Calculated properties

optB88-vdW//rev-vdW-DF2 run on conversion of surface-bound SiCl₂N(C(CH₃)(NCH(CH₃)₂))(CH(CH₃)₂) to surface-bound SiClN(C(CH₃)(NCH(CH₃)₂))(CH(CH₃)₂) plus one chlorine adatom on the nickel/silicon-terminated (111) face of NiSi (remark: the same calculation in rev-vdW-DF2 missed its lab check; the barrier may be too low, as DFT didn't follow the whole path) finished: activation barrier relative to the adsorbed reactant = 0.36 eV
optB88-vdW//rev-vdW-DF2 run on Ru(CO)(a) → Ru(a) + CO(a) on the (101̄5) face of ruthenium (remark: the same calculation in rev-vdW-DF2 missed its lab check; an earlier saddle may be higher) finished: activation barrier relative to the adsorbed reactant = 0.19 eV
RPBE//rev-vdW-DF2 run on CH₃CH(CH₃)O* → CH₃C(CH₃)O* + H* on Ir(111) finished: activation barrier relative to the adsorbed reactant = 0.20 eV
RPBE//rev-vdW-DF2 run on the reaction (CH3)3CNH* → CH3C(CH3)NH* + CH3* on N/Ti-terminated TiN(100) finished: activation barrier relative to the adsorbed reactant = 1.64 eV
optB88-vdW//rev-vdW-DF2 run on reaction Al(EtCp)(CH3)* → Al(EtCp)* + CH3* on Al-terminated RuAl(100) (remark: the same calculation in rev-vdW-DF2 missed its lab check) finished: activation barrier relative to the adsorbed reactant = 1.29 eV
r2SCAN+rVV10//rev-vdW-DF2 run on elementary step SiHCl₂* → SiHCl* + Cl* at the Co/Si-terminated (100) surface of CoSi (remark: the same calculation in rev-vdW-DF2 missed its lab check; the slab's lower magnetic state isn't used) finished: activation barrier relative to the adsorbed reactant = 0.19 eV
r2SCAN+rVV10//rev-vdW-DF2 run on elementary step CH₃O* → CH₃* + O* on the Si-terminated (011) surface of MnP-type RhSi (axes b < a < c) (remark: the same calculation in rev-vdW-DF2 missed its lab check) finished: activation barrier relative to the adsorbed reactant = 2.42 eV
r2SCAN+rVV10//rev-vdW-DF2 run on formation of Br* and H* from HBr* on a γ-TiAl(110) slab terminated by its Al layer (remark: the same calculation in rev-vdW-DF2 missed its lab check; the slab's lower magnetic state isn't used) finished: activation barrier relative to the adsorbed reactant = 0.02 eV, E_TS relative to the gas-phase reactant = -0.25 eV
optB88-vdW//rev-vdW-DF2 run on reaction IrCp(CO)2* → Ir(cyclo[CCHCHCHCH])(CO)2* + H* on Al/Ir-terminated IrAl(110) (remark: the same calculation in rev-vdW-DF2 missed its lab check) finished: activation barrier relative to the adsorbed reactant = 0.80 eV, E_TS relative to the gas-phase reactant = -1.96 eV
RPBE//rev-vdW-DF2 run on the reaction Mo(CO)* → Mo* + CO* on Mo(110) (remark: the top lies below the separated reactants or products) finished: activation barrier relative to the adsorbed reactant = -0.05 eV
rev-vdW-DF2 run on decomposition of adsorbed SiI₂N(C(CH₃)(NCH₃))(CH₃) to adsorbed N,N'-dimethylacetamidinate and adsorbed SiI₂ over Si-terminated NiSi₂(111), Me-amd: N,N'-dimethylacetamidinate (remark: this method missed its lab check; a reactant or product has no intact minimum) finished: activation barrier relative to the adsorbed reactant = 0.70 eV
RPBE//rev-vdW-DF2 run on surface reaction PF(ads) → F(ads) + P(ads) on Rh(111) finished: activation barrier relative to the adsorbed reactant = 1.08 eV